LAK on r2SCAN geometries gives a Zn atom (bonded to 4 O; 2.70 Å from the defect) at an O vacancy holding two H (charge 0; as two H on metals; the missing O was bonded to 3 In and 1 Zn; nearest metals In at 2.0 Å, In at 2.1 Å, Zn at 2.5 Å, In at 2.6 Å and Zn at 3.2 Å) in amorphous InGaZnO_x (In/Ga/Zn molar ratio 2/1/3) (remark: such values missed their lab check; a learned potential made the glass; the sign means little, as η is near 1) a ⁶⁷Zn C_Q of 21.7 MHz.

LAK on r2SCAN geometries predicts that a Zn atom (bonded to 4 O; 2.89 Å from the defect) at interstitial H (charge -1; as H on metal; nearest metals Zn at 1.6 Å, Zn at 2.0 Å, Zn at 2.7 Å, Zn at 2.9 Å and Zn at 3.0 Å) in amorphous gallium-zinc oxide (1:2 Ga:Zn) (remark: such values missed their lab check; a learned potential made the glass; usually not the lowest form at this charge; includes a lasting rearrangement of the glass) has a ⁶⁷Zn C_Q of 23.2 MHz.

LAK on r2SCAN geometries predicts that a Zn atom (bonded to 4 O at 1.91 to 2.02 Å) in amorphous InGaZnO_x (In/Ga/Zn molar ratio 2/1/2) (sample 7, generated by quenching, no defect introduced) (remark: such values missed their lab check; a learned potential made the glass) has a ⁶⁷Zn C_Q of -22.6 MHz.

HSE06 on r2SCAN geometries predicts that a Zn atom (bonded to 4 O; 2.50 Å from the defect) at interstitial H (charge -1; as a hydroxyl; nearest metals In at 2.2 Å, Zn at 2.3 Å, Zn at 2.3 Å, Zn at 2.5 Å and Zn at 2.8 Å) in amorphous indium-zinc oxide (1:1 In:Zn) (remark: such values missed their lab check; a learned potential made the glass; it may ionize in a larger cell; metals trap two of the electrons, and in HSE06 such forms are almost never as stable as charge +1) has a ⁶⁷Zn C_Q of -18.9 MHz.

r²SCAN predicts that a Zn atom (bonded to 4 O; 3.04 Å from the defect) at an O vacancy holding one H (charge -1; as H on metal; the missing O was bonded to 2 In and 2 Zn; nearest metals Zn at 2.1 Å, In at 2.2 Å, In at 2.3 Å, Zn at 2.8 Å and Zn at 3.0 Å) in amorphous indium-zinc oxide (1:3 In:Zn) (remark: such values missed their lab check; a learned potential made the glass; it may ionize in a larger cell; metals trap two of the electrons, and in HSE06 such forms are almost never as stable as charge +1) has a ⁶⁷Zn C_Q of 22.3 MHz and an EFG asymmetry parameter η of 0.08.

r²SCAN predicts that a Zn atom (bonded to 4 O; 2.09 Å from the defect) at an O vacancy (charge 0; the missing O was bonded to 1 Ga and 2 Zn; nearest metals Zn at 1.6 Å, Ga at 1.6 Å, Zn at 2.1 Å, Zn at 3.3 Å and Ga at 3.3 Å) in amorphous In-Ga-Zn oxide (In:Ga:Zn = 1:1:2) (remark: such values missed their lab check; a learned potential made the glass; includes a lasting rearrangement of the glass) has a ⁶⁷Zn C_Q of 25.9 MHz and an EFG asymmetry parameter η of 0.39.

r²SCAN predicts that a Zn atom (bonded to 4 O; 2.16 Å from the defect) at an O vacancy (charge +2; the missing O was bonded to 1 In and 3 Zn; nearest metals Zn at 2.2 Å, In at 2.2 Å, Zn at 2.3 Å, Zn at 2.3 Å and In at 2.8 Å) in amorphous In-Ga-Zn oxide (In:Ga:Zn = 5:1:3) (remark: such values missed their lab check; a learned potential made the glass) has a ⁶⁷Zn C_Q of 38.1 MHz and an EFG asymmetry parameter η of 0.55.

HSE06 on r2SCAN geometries predicts that a Zn atom (bonded to 4 O; 2.79 Å from the defect) at interstitial H (charge +1; as a hydroxyl; nearest metals Zn at 2.4 Å, Zn at 2.5 Å, Zn at 2.6 Å, Zn at 2.7 Å and In at 2.7 Å) in amorphous indium-zinc oxide (1:2 In:Zn) (remark: such values missed their lab check; a learned potential made the glass) has a ⁶⁷Zn C_Q of -12.2 MHz.

LAK on r2SCAN geometries predicts that a Zn atom (bonded to 4 O at 1.95 to 2.04 Å) in amorphous indium-zinc oxide (1:5 In:Zn) (sample 3, generated by quenching, no defect introduced) (remark: such values missed their lab check; a learned potential made the glass) has a ⁶⁷Zn C_Q of 16.3 MHz.

LAK on r2SCAN geometries predicts that a Zn atom (bonded to 4 O; to 5 O without the defect; 2.36 Å from the defect) at an O vacancy with one H 3.5 Å away (charge -1; as H on metal; the missing O was bonded to 1 In and 3 Zn; the metals nearest to the vacant site are In at 1.6 Å, In at 1.8 Å, Zn at 2.0 Å, Zn at 3.6 Å and In at 3.9 Å) in amorphous InGaZnO4 (cooled at 270 K/ps) (remark: such values missed their lab check; a learned potential made the glass; metals trap two of the electrons, and in HSE06 such forms are almost never as stable as charge +1; includes a lasting rearrangement of the glass) has a ⁶⁷Zn C_Q of 25.7 MHz.

LAK on r2SCAN geometries predicts that a Zn atom (bonded to 3 O and 1 H; to 4 O without the defect; 1.75 Å from the defect) at two interstitial H from a split H2 (charge 0; as one H on metal and a hydroxyl; the metals nearest to either H are Zn at 1.6 Å, Zn at 1.7 Å, In at 2.6 Å, Zn at 2.6 Å and In at 2.6 Å) in amorphous In-Zn oxide (In:Zn = 2:1) (remark: such values missed their lab check; a learned potential made the glass; the sign means little, as η is near 1) has a ⁶⁷Zn C_Q of -15.4 MHz.

r²SCAN gives a Zn atom (bonded to 3 O and 1 H; to 4 O without the defect; 1.75 Å from the defect) at interstitial H (charge -1; as H on metal; nearest metals Ga at 1.6 Å, Zn at 1.7 Å, Zn at 2.7 Å, Ga at 2.7 Å and Ga at 3.2 Å) in amorphous Ga-Zn oxide (Ga:Zn = 1:1) (remark: such values missed their lab check; a learned potential made the glass; usually not the lowest form at this charge; includes a lasting rearrangement of the glass) a ⁶⁷Zn C_Q of 33.1 MHz and an EFG asymmetry parameter η of 0.49.

LAK on r2SCAN geometries gives a Zn atom (bonded to 3 O; to 4 O without the defect; 2.33 Å from the defect) at an O vacancy (charge +2; the missing O was bonded to 2 Ga and 1 Zn; nearest metals Ga at 1.9 Å, Zn at 2.3 Å, Ga at 2.6 Å, Zn at 3.2 Å and Zn at 3.2 Å) in amorphous InGaZnO_x (In/Ga/Zn molar ratio 1/2/1) (remark: such values missed their lab check; a learned potential made the glass) a ⁶⁷Zn C_Q of 52.6 MHz.

HSE06 on r2SCAN geometries predicts that a Zn atom (bonded to 5 O and 1 H; to 5 O without the defect; 1.78 Å from the defect) at interstitial H (charge -1; as H on metal; nearest metals Zn at 1.6 Å, Zn at 1.8 Å, Zn at 2.7 Å, Zn at 3.0 Å and Ga at 3.1 Å) in amorphous In-Ga-Zn oxide (In:Ga:Zn = 1:1:4) (remark: such values missed their lab check; a learned potential made the glass; usually not the lowest form at this charge) has a ⁶⁷Zn C_Q of 22.0 MHz.

HSE06 on r2SCAN geometries predicts that a Zn atom (bonded to 4 O; 2.45 Å from the defect) at interstitial H (charge +1; as a hydroxyl; nearest metals Zn at 2.4 Å, Zn at 2.5 Å, Zn at 2.5 Å, Zn at 2.6 Å and Zn at 2.8 Å) in amorphous gallium-zinc oxide (1:5 Ga:Zn) (remark: such values missed their lab check; a learned potential made the glass; includes a lasting rearrangement of the glass) has a ⁶⁷Zn C_Q of -17.8 MHz.

r²SCAN predicts that a Zn atom (bonded to 4 O; 3.44 Å from the defect) at interstitial H (charge -1; as H on metal; nearest metals Zn at 1.7 Å, Zn at 1.9 Å, Zn at 2.0 Å, Zn at 3.1 Å and Zn at 3.4 Å) in amorphous InGaZnO_x (In/Ga/Zn molar ratio 1/3/6) (remark: such values missed their lab check; a learned potential made the glass; usually not the lowest form at this charge; includes a lasting rearrangement of the glass; the sign means little, as η is near 1) has a ⁶⁷Zn C_Q of -19.9 MHz and an EFG asymmetry parameter η of 0.90.

r²SCAN gives a Zn atom (bonded to 5 O; to 6 O without the defect; 3.53 Å from the defect) at an O vacancy (charge +2; the missing O was bonded to 1 In, 1 Ga and 2 Zn; nearest metals Zn at 1.9 Å, Zn at 2.2 Å, Ga at 2.4 Å, In at 2.6 Å and Zn at 3.1 Å) in amorphous InGaZnO_x (In/Ga/Zn molar ratio 5/1/6) (remark: such values missed their lab check; a learned potential made the glass) a ⁶⁷Zn C_Q of 21.1 MHz and an EFG asymmetry parameter η of 0.20.

LAK on r2SCAN geometries predicts that a Zn atom (bonded to 5 O at 1.92 to 2.27 Å) in amorphous In-Ga-Zn oxide (In:Ga:Zn = 2:3:1) (defect-free, quenched sample 8) (remark: such values missed their lab check; a learned potential made the glass; the sign means little, as η is near 1) has a ⁶⁷Zn C_Q of -9.6 MHz.

HSE06 on r2SCAN geometries predicts that a Zn atom (neighbours O at 1.83, 1.91 and 2.05 Å; nearest metal Ga at 3.13 Å; 2.4 Å from the defect) at an O vacancy (charge +2; the missing O was bonded to 2 In, 1 Ga and 1 Zn; nearest metals In at 2.3 Å, In at 2.3 Å, Ga at 2.3 Å, Zn at 2.4 Å and Ga at 3.6 Å) in amorphous InGaZnO_x (In/Ga/Zn molar ratio 3/2/1) (remark: such values missed their lab check; a learned potential made the glass; includes a lasting rearrangement of the glass; the sign means little, as η is near 1) has a ⁶⁷Zn C_Q of 49.1 MHz and an EFG asymmetry parameter η of 0.93.

r2SCAN with semicore states gives a Zn atom (bonded to 4 O at 1.91 to 2.01 Å) in amorphous Ga-Zn oxide (Ga:Zn = 2:1) (defect-free, quenched sample 6) (remark: such values missed their lab check; a learned potential made the glass) a ⁶⁷Zn C_Q of -13.6 MHz.